DFT results

| crystal | space group | case | functional | remark | result |
|---|---|---|---|---|---|
| BeZn4Se3Te2 | Imm2 | (100) surface, 6.1 Å film | HSE06 | - | surface energy 0.3 J/m² |
| InTe (indium telluride) | Fm-3m | substitutional selenium impurity at the tellurium site (Se_Te), 1 out of 16 | PBEsol | - | density of states within about 0.4 eV of the Fermi level 0.432 states/eV per atom |
| Cs2Cd2AsBi | P4mm | neutral arsenic vacancy (V_As), 24-atom supercell | r²SCAN | - | density of states within about 0.4 eV of the Fermi level 0.158 states/eV per atom |
| YIrPtSi2 (yttrium iridium platinum silicide) | P4/nmm | - | PBEsol | - | bulk modulus 186 GPa |
| PtNiZn3 | C2/c | (001) surface, 8.6 Å film | PBEsol | - | work function 4.9 eV |
| ordered Pt2Al0.5Ga0.5 | Pmc21 | - | HISS+SOC | - | calculated band gap 0.0 eV |
| KNa2VO4 | - | (100) film, about 14 Å thick (on the ordered crystal's own axes) | r²SCAN | - | ionization energy 6.4 eV |
| B1 ScS | - | substitutional boron impurity at the sulfur site (B_S), 12.5% B-doped | HSE06 | - | density of states within about 0.4 eV of the Fermi level 0.295 states/eV per atom |
| Sc2ZrN2 (scandium zirconium nitride) | R-3m | (11-20) facet, film 6.4 angstroms in thickness | HSEsol | doubtful: it includes the strain energy of another functional's geometry | surface energy 2.3 J/m² |
| GeSb2Se2Te2 | R-3m | - | r2SCAN+rVV10 | - | density of states within about 0.2 eV of the Fermi level 0.111 states/eV per atom |
| FeSi2 (iron silicide) | P4/mmm | - | r2SCAN+rVV10 | - | density of states within about 0.4 eV of the Fermi level 0.386 states/eV per atom |
| Sc2Zn3Al intermetallic | P63/mmc | (10-10) facet, film 9.1 angstroms in thickness | MS-B86bl | doubtful: it includes the strain energy of another functional's geometry | surface energy 1.3 J/m² |
| ZrCuGaSe3 (zirconium copper gallium selenide) | Cmcm | - | r²SCAN | - | volume 22 Å³ per atom |
| Rh3In3Ga intermetallic | R-3m | - | r²SCAN | - | formation energy -0.5 eV per atom |
| CaPtP | P63/mmc | - | SevenNet-l3i5 (machine-learned potential) | - | elastic constant C44 23.10 GPa; Poisson's ratio (Hill average) 0.401; longitudinal speed of sound in a polycrystal 4.121 km/s; transverse speed of sound in a polycrystal 1.672 km/s; elastic Debye temperature 206.6 K |
| NbW2C3 (niobium tungsten carbide) | P-6m2 | substitutional sulfur impurity at the carbon site (S_C) (next to 6 W), 1 out of 12 | HSE06 | - | substitution energy -0.1 eV |
| Y5Ir2In4 | Pbam | - | HSE06 | - | density of states within about 0.4 eV of the Fermi level 0.424 states/eV per atom |
| TaHf2S4TeSe | Cm | - | r2SCAN+D3(BJ) | - | density 6.923 g/cm³; mean distance to the nearest neighbour 2.553 Å; lattice constant a 18.39 Å; lattice constant b 3.524 Å; lattice constant c 6.773 Å; β of the conventional cell 107.4 ° |
| Ba4SiGe7 | R3 | - | PET-OMAD-S (machine-learned potential) | - | transverse speed of sound in a polycrystal 2.325 km/s; elastic Debye temperature 256.0 K |
| BaPdNiGa | R3m | (11-20) surface, 4.3 Å film | HSE06 | - | calculated band gap 0.0 eV |
| Ga5AlN5As | P3 | neutral N vacancy (site 3 of 3), 36-atom cell, from the pure elements | LDA | doubtful: it includes the strain energy of another functional's geometry | formation energy 3.5 eV |
| In3Ga5P2As6 | C2 | - | r²SCAN | - | lattice constant a 11.55 Å; lattice constant b 11.55 Å; lattice constant c 8.178 Å |
| SrAg2In5 intermetallic | - | slab cut parallel to the (010) plane, ≈12-Å-thick layer, indices in the ordered crystal's lattice basis | HSE03 | - | calculated band gap 0.0 eV |
| MnRhP (manganese rhodium phosphide) | Pnma | (010) facet, film 5.4 angstroms in thickness | PBEsol | - | mean distance to the nearest neighbour 2.301 Å; distance between the film's outermost nuclei 3.626 Å; shortest distance between two atoms 2.247 Å |